ordered W$_{0.5}$Mo$_{0.5}$N [Pmm2], biaxially strained by +1.5% in the (010) plane | GGA-PBE | cell parameter a: 2.914 angstrom | cell parameter along the b axis: 2.854 angstrom | unit cell dimension c: 5.055 angstrom | volumetric mass density: 12.16 g/cc | average nearest-neighbor distance ⟨d$_{NN}$⟩: 2.187 angstrom | shortest N nearest-neighbour distance: 2.169 angstrom
InB7N8 [P-6m2] | DFT-LDA (remark: doubtful) | density of electronic states g(E) within roughly 0.4 eV on either side of the Fermi level: 0.062 states/eV per atom
MgLa2TiO6 [P21/c], -1.6% uniaxial strain along [100] | GGA-PBEsol | effective mass of electrons: 2.01 mₑ
AlAsB$_3$N$_3$ [Imm2] | GFN1-xTB (tight binding) (remark: doubtful: it relaxed to a cell whose proportions differ from the given one's by over 8%) | calculated energy gap: 1.51 eV
ordered NaCl$_{0.5}$I$_{0.5}$ [R-3m] | DFT-LDA | volumetric mass density: 3.408 g/cc | average nearest-neighbor distance ⟨d$_{NN}$⟩: 2.880 angstrom | cell parameter a: 4.159 angstrom | unit cell dimension c: 20.33 angstrom | average of the 6 shortest interatomic distances from the Na site: 2.945 angstrom
K2Ba3Sr3 [R3m] | AM05 | calculated energy gap: 0.00 eV
hexagonal BN, uniaxially strained by +1.6% along [11-20] | rev-vdW-DF2 | strain energy per atom: 5.719 meV per atom | σ$_{uniaxial}$ (tensile > 0): 12.92 GPa
TaReS₂Se₂ [P3m1] | SCAN (remark: doubtful: it includes the strain energy of another functional's geometry) | enthalpy of formation: -0.57 eV per atom